Computed values

Crystal	Symmetry	System	Theory	Remark	Result	measured
gas-phase reaction AlMe2(NEt2) → AlMe2 + NEt2	-	-	a collision-limit estimate on ωB97M-V//PBE0-D3(BJ)	not checked against measurements	upper limit of log10 k∞ (k∞ in s⁻¹) at 200 °C -24.4; upper limit of log10 k∞ (k∞ in s⁻¹) at 300 °C -16.7; upper limit of log10 k∞ (k∞ in s⁻¹) at 400 °C -11.3	-
low-density amorphous InGaZnO$_4$ (5.53 g/cm³)	-	O atom (bonded to 3 In and 1 Zn; 3.87 Å from the defect) at an O vacancy holding one H (charge +1; as H on metal; the missing O was bonded to 2 In and 1 Ga; nearest metals Ga at 2.0 Å, In at 2.1 Å, In at 2.7 Å, Ga at 3.0 Å and Zn at 3.3 Å)	HSE06 on r2SCAN geometries	such values missed their lab check; a learned potential made the glass	¹⁷O QCC (C_Q) 2.31 MHz	-
β-Si3N4(0001) with 6.0 OH and 6.0 NH per nm²	-	reaction C3H9Si* + H2O → C3H10OSi + H* at a full inhibitor layer of (dimethylamino)trimethylsilane (bound by SiMe3(NMe2) + H* → SiC3H9* + C2H7N; 2.0 per nm²), 1.50 nm² cell	r2SCAN+rVV10	this method missed its lab check on layers' densities and losses; the slab has a lower form	energy barrier with respect to the adsorbed state 1.51 eV; ΔE‡ relative to the separated reactants 1.07 eV; reaction energy to the adsorbed products, relative to the separated reactants -0.31 eV; reaction energy including product desorption, relative to the separated reactants 0.52 eV; energy of desorption of the volatile product 0.83 eV	-
atomic O adsorbed on α-cristobalite SiO2(101) with 4.9 NH2 per nm²	-	coverage of 0.61 nm⁻²	r2SCAN+rVV10	the surface is metastable, as it has a lower form; at best metastable, as a reacted form is lower in r2SCAN+rVV10	shortest interfacial O-N bond, adsorbate O to substrate N 1.40 Å; shortest hydrogen bond donated by surface N-H groups, H···O distance 1.88 Å	-
a free-standing (111) film of 5 cation layers cut from polar orthorhombic (Pca21) Hf0.5Zr0.5O2	-	polar axis c, Hf and Zr in alternate planes, with 2 × (F⁻ added on the positive face and O replaced by F on the negative face) per 45 Å² cell	LDA on r2SCAN+rVV10 geometries	not checked against measurements	energy of the parent bulk crystal relative to the bulk monoclinic (P21/c) phase 43.3 meV per cation	-
system of two uncharged S atoms in free space	-	lowest electronic state found, classical scattering, repulsive part of the potential, vs. center-of-mass energy	scalar-relativistic MP2	not checked against measurements	diffusion cross-section Q⁽¹⁾ at E = 100 eV 3.18 Å²; diffusion cross-section Q⁽¹⁾ at E = 300 eV 1.76 Å²; diffusion cross-section Q⁽¹⁾ at E = 1000 eV 0.773 Å²; diffusion cross-section Q⁽¹⁾ at E = 3000 eV 0.327 Å²	-
antipolar orthorhombic (Pbca) ZrO2 with Ge on 6.25% of the cation sites, with the dopants filling adjacent cation planes in turn, normal to the polar phase's c axis	-	no external stress, supercell composition Zr$_{30}$Ge$_2$O$_{64}$	r2SCAN+rVV10	-	cell volume normalised by the number of cation sites 33.29 Å³	-
SiO$_2$ on Si$_{0.75}$Ge$_{0.25}$(001) pseudomorphic to Si	-	Si dangling bond (backed by two Si and one Ge, a model of the Pb1 centre) near the interface, 1.0 Å into the Si0.75Ge0.25 from interface 1, total charge 0, reaction: Si-H + H2O → Si-OH + H2	r2SCAN+rVV10	one path at one site in one model; not checked against measurements	activation barrier in the forward direction 2.05 eV	-
LaPtGa	Pnma, no. 62	r2SCAN-relaxed structure, b < a < c	LAK	-	ρ₀λ product along a (constant mean free path approximation) 23.5 ×10⁻¹⁶ Ω m²; ρλ along the b axis at constant λ 20.4 ×10⁻¹⁶ Ω m²; ρλ along the c axis at constant λ 26.9 ×10⁻¹⁶ Ω m²; constant-mean-free-path ρλ (harmonic mean over the three principal axes) 23.3 ×10⁻¹⁶ Ω m²	-
H loss from cyclo[C(CH$_2$CH$_3$)CHCH(O)CHCHCH]* to the surface, giving cyclo[C(CHCH$_3$)CHCH(O)CHCHCH]* + H*, on Mo(111)	-	-	rev-vdW-DF2	this method missed its lab check	energy barrier for the surface reaction from the adsorbed initial state 0.19 eV	-
aluminium	Fm$\bar{3}$m, no. 225	(501) slab, unreconstructed (100) vicinal	RPBE on rescaled PBEsol geometries	not checked against measurements	surface energy 0.9 J/m²	Al (Fm-3m): mean surface energy = 0.98 J/m² (crystal-vapor)
amorphous In-Ga oxide (In:Ga = 1:1)	-	O atom (neighbours In at 2.04 Å (which has 3 O), In at 2.07 Å (5 O), In at 2.10 Å (6 O); 2.98 Å from the defect) at an O vacancy holding one H (charge 0; as H on metal; the missing O was bonded to 1 In and 2 Ga; nearest metals In at 1.6 Å, Ga at 2.0 Å, Ga at 2.7 Å, Ga at 3.5 Å and In at 3.7 Å)	DFT-r2SCAN	not checked against measurements; a learned potential made the glass; this form is never the stable one in HSE06	A$_{iso}$(¹⁷O) -38.1 MHz; ¹⁷O hyperfine principal value (smallest in magnitude) -25.4 MHz; principal ¹⁷O hyperfine coupling constant of intermediate magnitude -25.9 MHz; oxygen-17 principal hyperfine parameter A of largest magnitude -63.0 MHz	-